Relaxed structures from a DFT study of Al on Hf's site near the interface of amorphous HfO2 on amorphous InGaZn4O7

They can include metastable forms and reference structures, such as a clean host or a free molecule. Learned potentials proposed many of the starting structures, and made any amorphous part.

A periodic cell (AlGa22Hf79In22O314Zn88, charge -1), relaxed in HSE06:
526
Lattice="11 11 0 -11 11 0 0 0 26.5684" pbc="T T T"
O -6.587 8.615 0.081
O 4.385 8.623 0.141
O -0.055 7.114 0.548
O -0.035 18.117 0.542
O 2.967 17.482 0.628
O 2.939 6.493 0.669
In 1.476 2.515 0.84
In 1.482 13.518 0.846
O -4.209 8.968 0.889
O 6.77 8.956 0.912
O -1.27 9.495 0.882
O -1.285 20.495 0.88
Zn 0.17 10.792 1.043
Zn 0.154 21.788 1.042
Zn -3.652 7.099 1.094
Zn -3.65 18.088 1.108
O -4.82 5.537 1.307
O -4.838 16.537 1.321
Zn -8.128 8.382 1.362
O -9.122 9.976 1.439
Zn -5.086 12.79 1.414
Zn 5.897 12.789 1.429
O 1.29 4.471 1.461
Zn 2.864 8.374 1.463
O 1.867 9.97 1.496
O -5.827 10.979 1.472
O 5.164 10.973 1.518
O 1.319 15.484 1.455
In -2.999 10.506 1.552
In 7.979 10.493 1.578
Zn 4.419 17.004 1.934
O -0.134 1.582 2.014
Zn 4.419 6.029 1.979
O -0.124 12.592 2.009
Zn -7.664 11.071 2.135
Zn -0.836 7.914 2.184
Zn 3.323 11.072 2.171
Zn -0.832 18.913 2.182
O -3.17 12.43 2.259
O 7.817 12.422 2.287
Zn 5.543 9.126 2.5
Zn -5.446 9.187 2.466
O -8.368 12.864 2.46
O 2.629 12.876 2.477
O -5.598 14.201 2.602
O 5.383 14.241 2.578
O -2.112 4.101 2.712
Zn -4.089 4.364 2.711
Ga -1.694 13.364 2.747
O -2.116 15.12 2.674
Zn -4.096 15.357 2.706
Ga -1.699 2.341 2.776
O -2.574 7.225 2.782
O -6.737 7.826 2.798
O -2.566 18.237 2.777
O 4.229 7.802 2.893
Zn 1.478 5.163 3.207
Zn 1.487 16.175 3.212
O 3.457 5.404 3.609
O 7.047 9.943 3.572
O -3.94 9.959 3.559
O 3.469 16.457 3.62
O 0.12 17.49 3.646
Zn 0.991 1.836 3.7
O 0.108 6.481 3.678
Zn 0.987 12.853 3.723
In -7.26 14.195 3.745
In 3.741 14.216 3.749
O -0.745 9.148 3.922
O -0.703 20.16 3.912
O -6.985 10.542 3.973
O 3.963 10.585 4.025
In -1.968 5.693 4.138
In -1.978 16.701 4.116
O 1.726 3.516 4.426
Zn -2.794 8.659 4.417
Zn -5.202 11.213 4.423
Zn 5.766 11.192 4.405
O 1.736 14.539 4.432
O -1.031 1.852 4.506
Zn 8.232 8.711 4.496
O -1.042 12.874 4.479
Ga 3.714 18.131 4.488
O -3.925 4.874 4.634
Ga 3.599 7.026 4.618
O 2.174 8.343 4.58
O -3.928 15.853 4.627
O 2.222 19.33 4.625
Zn -0.865 10.936 4.699
Ga 0.393 7.931 4.788
Zn 10.166 10.919 4.75
Ga 0.424 18.922 4.764
O 5.022 13.073 5.041
O -9.695 11.302 5.071
O 1.259 11.292 5.091
O -5.997 13.043 5.054
Ga -8.235 10.039 5.16
Ga 2.719 10.017 5.178
Zn -4.65 14.341 5.505
Zn 6.379 14.351 5.516
O -2.731 7.186 5.675
O -5.94 7.408 5.685
O 5.022 7.365 5.726
O -2.757 18.168 5.659
O -0.996 15.923 5.835
Zn 1.032 4.683 5.896
O -0.979 4.95 5.878
Zn 0.993 15.639 5.931
Zn -1.435 3.037 6.105
Zn -4.489 6.14 6.098
O 8.871 10.333 6.075
O -2.108 10.445 6.087
Zn -1.462 14.034 6.089
Zn -4.502 17.123 6.08
O 2.366 6.082 6.226
O 5.986 10.812 6.386
O -4.946 10.853 6.408
O 2.264 17.001 6.421
O 0.02 18.871 6.538
Ga 1.193 1.364 6.617
O 0.075 7.928 6.592
Ga 1.183 12.297 6.669
O 7.772 13.38 6.715
Zn 5.304 8.935 6.843
Zn -5.65 8.997 6.785
Zn -6.31 12.269 6.808
Zn 4.679 12.296 6.773
O -3.247 13.426 6.757
O 0.469 3.007 6.908
O 3.254 9.473 6.895
O -7.617 9.612 6.861
Ga 7.679 11.46 6.912
O 0.432 13.93 6.92
O -5.679 15.473 6.893
O 5.354 15.516 6.906
Ga -3.295 11.523 7
In -1.555 6.556 7.339
Zn -0.881 9.565 7.329
In -1.581 17.533 7.307
O 2.862 12.094 7.392
O -8.157 12.177 7.391
Zn -0.779 20.524 7.371
Zn 3.697 5.32 7.47
Zn 2.013 7.671 7.547
Zn 3.681 16.261 7.503
O 0.016 0.345 7.603
Zn 1.862 18.517 7.628
O 0.168 11.209 7.75
O -3.387 5.54 8.024
O -3.422 16.523 7.98
O 6.275 8.329 8.438
O -4.708 8.354 8.397
Ga -8.359 10.445 8.441
In -4.461 14.664 8.443
Ga 2.667 10.431 8.503
O -5.761 13.002 8.533
O 5.25 13.01 8.512
In 6.558 14.673 8.456
Zn 0.592 3.879 8.712
O -1.685 8.378 8.702
O 7.682 11.224 8.715
Zn 0.647 14.841 8.711
O -0.379 16.489 8.687
O -1.62 19.345 8.735
O 1.347 20.108 8.655
O -0.345 5.576 8.771
O 3.503 6.87 8.774
O -3.05 11.26 8.776
O 2.551 4.163 8.934
O 1.508 9.032 8.921
O 2.611 15.108 8.917
O 3.456 17.894 8.919
Zn 3.339 13.326 9.221
Zn -7.754 13.364 9.176
Ga 0.168 0.915 9.354
Zn -6.412 8.374 9.524
Ga 0.269 11.88 9.475
O 4.211 10.24 9.625
Zn 5.788 11.48 9.575
In -4.281 17.493 9.605
In -4.246 6.472 9.667
Zn 4.564 8.305 9.69
O -6.936 10.235 9.662
O -9.037 11.768 9.734
O -0.424 2.575 9.752
In 7.752 9.331 9.825
In -3.401 9.41 9.79
O 2.082 11.778 9.825
O -0.293 13.552 9.82
Zn -5.605 11.699 9.957
O 5.37 15.888 10.039
O -5.676 15.944 10.065
In -0.176 8.866 10.174
O 10.05 10.846 10.283
In -0.031 19.893 10.282
In 3.279 5.557 10.432
Zn -2.837 12.378 10.411
Zn 8.321 12.352 10.38
O 7.385 14.106 10.408
O -3.697 14.152 10.43
Ga -0.747 16.862 10.422
Ga -0.706 5.874 10.523
O -0.767 10.809 10.467
In 3.312 16.464 10.458
O -2.553 6.062 10.935
O -4.972 7.985 10.893
O 6.241 8.042 10.949
O -2.581 17.104 10.852
O 0.566 18.008 10.946
O -6.938 13.072 11.004
O 0.457 7.159 11.101
O -4.203 11.023 11.074
O 6.978 11 11.079
O 4.077 13.122 11.068
Zn 5.601 14.339 11.384
Zn -5.499 14.411 11.388
O -2.164 8.866 11.454
In 3.37 11.034 11.549
O -1.971 19.839 11.499
Zn -2.508 4.191 11.641
O 3.725 7.337 11.586
In -8.013 11.009 11.61
Zn -2.614 15.281 11.644
Zn -0.14 2.546 11.721
O -0.476 4.491 11.746
O -9.493 9.568 11.684
O -0.616 15.532 11.717
Zn -0.271 13.604 11.774
Zn 2 8.062 12.103
O 1.667 9.938 12.051
O 2.285 15.611 12.084
O 3.766 17.813 12.147
Zn 2.091 18.823 12.056
O 2.425 4.689 12.16
Zn -1.586 10.594 12.225
Zn 9.518 10.624 12.185
O -1.974 12.581 12.258
O 9.147 12.617 12.28
Zn 2.739 13.703 12.423
O 1.232 1.439 12.453
O -6.424 9.748 12.538
Zn -8.263 13.688 12.485
Zn -2.752 18.382 12.503
Zn -2.687 7.37 12.56
Ga -5.86 7.986 12.612
Ga 5.165 8.029 12.583
O 4.773 9.841 12.626
Zn -4.761 10.815 12.937
Zn 6.447 10.817 12.921
O 1.001 12.908 13.014
Zn 0.549 16.453 13.037
Zn 0.642 5.375 13.153
O -5.901 14.998 13.226
O 5.194 15.041 13.18
O 6.487 7.006 13.429
O -4.457 7.058 13.453
O -7.208 11.97 13.453
O 3.704 12.028 13.485
O -2.747 4.093 13.575
O -2.849 15.11 13.566
Zn 3.522 16.189 13.6
O 1.462 7.145 13.725
Zn 1.041 10.925 13.708
O 6.554 12.641 13.749
O 1.377 18.156 13.715
Zn 3.443 4.959 13.848
O -4.499 12.629 13.823
Ga -2.774 13.274 13.829
Ga 8.298 13.257 13.832
O -1.386 6.601 13.879
O -0.803 9.966 13.865
O -1.486 17.708 13.877
O -0.783 21.056 13.875
Zn -4.444 5.097 13.995
Zn -10.131 11.247 13.974
Zn -4.533 16.077 14.015
Zn -0.254 19.184 14.229
Zn -0.236 8.116 14.277
O -3.875 9.635 14.266
O 7.181 9.569 14.271
O 2.982 14.292 14.425
O 2.818 3.142 14.466
O 4.502 8.21 14.647
Zn -6.981 10.294 14.589
Zn 4.081 10.339 14.594
O 0.111 4.157 14.749
O -6.513 8.278 14.716
Hf -6.238 13.236 14.73
Hf 4.83 13.294 14.659
O -0.063 15.325 14.656
O -8.919 9.894 14.92
O 2.202 9.818 14.951
Hf 1.163 13.767 14.998
O -1.74 12.531 15.149
O 9.218 12.457 15.177
Hf -1.613 5.188 15.348
Hf -2.284 10.352 15.344
Al 1.311 2.962 15.376
Hf 2.575 7.785 15.391
Hf 8.733 10.329 15.372
Hf -1.711 16.322 15.358
O 3.107 16.86 15.438
Hf 2.513 18.795 15.374
O 3.072 5.822 15.52
Hf -4.487 7.85 15.525
Hf 6.517 7.867 15.505
O -3.658 5.906 15.624
O 0.937 11.944 15.633
O -3.734 16.926 15.633
O 0.969 1.253 15.664
O 4.806 11.745 16.011
O -5.916 14.826 16.049
O 5.141 14.831 16.021
O 0.63 7.974 16.103
O -2.542 8.376 16.083
O -6.26 11.713 16.066
O 0.602 18.873 16.08
O -2.531 19.373 16.148
O -2.763 3.759 16.227
O -2.781 14.805 16.239
O -0.682 21.039 16.549
O -0.77 10.031 16.599
O 7.552 11.419 16.603
O -3.458 11.469 16.571
O 1.865 14.38 16.829
Hf 1.286 10.327 16.866
Hf -9.68 10.453 16.876
O 1.867 3.51 16.951
O 5.334 6.547 17.021
O -5.604 6.583 16.989
O -5.128 9.117 17.004
O 5.84 9.112 16.97
O -1.153 6.042 17.118
Hf 3.422 15.704 17.087
Hf 3.446 4.764 17.224
O -8.132 8.823 17.154
O 2.889 8.759 17.198
Hf -2.246 13.089 17.186
Hf 8.761 13.059 17.202
O -1.191 17.062 17.161
Hf -4.37 4.724 17.355
Hf -0.92 8.066 17.413
Hf -4.388 15.712 17.378
Hf -0.858 19.078 17.442
Hf -5.152 11.079 17.676
Hf 5.843 11.092 17.667
O -0.743 14.53 18.045
O -0.76 3.528 18.079
Hf -6.541 7.957 18.148
O 1.943 11.73 18.084
O -9.009 11.809 18.11
Hf 4.482 7.952 18.183
O -0.829 1.033 18.296
O -0.857 12.05 18.294
O -3.751 13.832 18.301
O 7.257 13.845 18.302
O 3 17.258 18.328
Hf 0.915 2.387 18.549
O 3.029 6.292 18.468
Hf 0.914 13.341 18.513
O 4.898 15.278 18.48
O 0.323 9.389 18.612
O -6.077 15.261 18.552
O 0.382 20.44 18.595
O -3.307 5.829 18.742
O -3.335 16.807 18.745
O -2.241 8.659 18.901
O -2.207 19.677 18.931
O -6.3 9.895 18.954
O 4.737 9.895 18.962
O -3.533 11.248 19.036
O 7.473 11.274 19.042
Hf -1.437 5.123 19.204
O -5.902 12.5 19.239
O 5.09 12.499 19.207
O 2.311 14.815 19.25
Hf -1.46 16.11 19.181
O 2.325 3.825 19.341
O 0.332 17.91 19.334
O 0.325 6.854 19.373
Hf -1.652 10.609 19.553
Hf 9.349 10.627 19.577
O -5.379 7.445 19.803
O 5.636 7.454 19.845
Hf -6.808 14.235 20.135
Hf 4.186 14.243 20.067
Hf 1.849 16.695 20.088
Hf 1.838 5.686 20.184
Hf -3.343 7.68 20.268
Hf 7.669 7.715 20.302
Hf -3.803 12.973 20.296
Hf 7.196 12.989 20.303
Hf 1.062 19.777 20.344
O -2.362 3.642 20.374
Hf 1.049 8.768 20.358
O -2.356 14.626 20.353
O 0.612 2.01 20.534
O 0.615 13.007 20.511
O -8.611 10.321 20.571
O 2.389 10.312 20.559
Hf -6.65 10.969 20.563
Hf 4.35 10.972 20.56
O 2.739 18.587 20.647
O -0.066 15.7 20.713
O -0.075 4.678 20.758
O 2.695 7.586 20.781
O -2.028 12.117 20.834
O 8.97 12.133 20.847
O -2.021 6.408 20.935
O -2.023 17.409 20.924
O -0.135 10.335 21.034
O -0.134 21.335 21.044
O -5.085 14.402 21.13
O 5.891 14.411 21.104
O -7.663 12.66 21.206
O 3.327 12.671 21.163
O 3.591 16.026 21.18
O 3.615 5.035 21.25
O -2.65 9.505 21.275
O 8.345 9.521 21.293
O -4.843 11.518 21.438
O 6.146 11.526 21.437
Hf -1.013 2.745 21.584
Hf -6.306 7.367 21.646
Hf -1.008 13.734 21.565
Hf 4.7 7.36 21.685
Hf -9.427 11.721 21.841
Hf 1.576 11.723 21.82
O -6.277 9.431 21.878
O 4.707 9.439 21.892
O -4.287 7.966 22.134
O -0.042 7.975 22.056
O -0.044 18.984 22.055
O 6.71 7.991 22.168
O 1.407 16.934 22.305
O 1.394 5.902 22.354
Hf -0.792 5.903 22.485
Hf -0.774 16.898 22.454
O -5.251 5.877 22.638
O 5.786 5.886 22.667
Hf -4.386 10.021 22.686
Hf 6.582 10.045 22.721
O -3.11 13.54 22.67
O 7.863 13.537 22.669
Hf -1.099 9.847 22.84
O -0.164 1.156 22.946
O -0.153 12.164 22.931
Hf -1.112 20.858 22.851
O 1.749 3.253 22.972
O -9.39 9.734 23.01
O 1.589 9.738 22.996
O 1.759 14.263 22.965
Hf -4.436 15.063 22.977
Hf 6.545 15.061 22.964
Hf 2.974 15.69 23.127
O -0.697 3.942 23.21
Hf 2.97 4.673 23.182
O -0.681 14.945 23.18
O 3.573 18.27 23.344
O -2.722 5.481 23.431
O 3.591 7.249 23.385
Hf 1.569 7.715 23.419
O -2.702 16.488 23.445
Hf 1.545 18.714 23.436
O -2.705 10.871 23.542
O 8.283 10.88 23.558
O -6.361 14.482 23.638
O 4.63 14.482 23.628
O -2.145 8.246 23.764
O -8.647 11.991 23.787
O 2.366 11.991 23.767
O -2.155 19.265 23.785
Hf -3.883 7.073 24.081
Hf -3.886 18.078 24.099
O -5.257 11.6 24.232
O 5.734 11.592 24.23
Hf 0.546 2.467 24.486
O -0.012 6.739 24.471
O -4.918 8.89 24.472
O 6.061 8.892 24.507
Hf 0.554 13.475 24.477
O -0.022 17.73 24.466
Hf -3.222 12.495 24.634
O -0.232 9.686 24.747
Hf 7.76 12.495 24.656
O -0.223 20.678 24.749
Hf -6.931 12.877 24.85
Hf 4.062 12.881 24.846
Zn -1.858 4.122 24.897
O 2.48 5.662 24.894
Zn -1.848 15.138 24.879
O 2.475 16.667 24.85
Hf -9.16 10.431 25.003
Hf 1.835 10.437 24.985
O -3.812 14.566 24.964
O 7.186 14.57 24.961
O -1.456 2.093 25.108
O -1.443 13.105 25.094
O -5.39 6.114 25.242
O 2.16 8.42 25.242
O 5.601 6.129 25.269
O 2.157 19.407 25.258
Hf -7.081 7.154 25.44
Hf 3.906 7.162 25.49
O 2.406 2.901 25.589
Hf -1.137 8.096 25.633
O 2.405 13.897 25.593
Hf -1.14 19.094 25.641
O -0.007 4.105 25.736
O -7.324 11.017 25.733
O 3.665 11.022 25.74
O 0 15.112 25.725
O -2.801 7.002 25.895
O -2.799 17.998 25.91
O 0.821 0.888 26.048
Hf -5.42 10.185 26.031
O 0.827 11.886 26.042
Hf 5.558 10.179 26.068
O -3.687 11.371 26.288
O 7.288 11.372 26.312
Zn -5.091 15.4 26.255
Zn 5.917 15.393 26.253
Hf 1.09 5.643 26.404
O -5.889 13.602 26.371
O 5.119 13.592 26.366
Hf 1.102 16.645 26.387
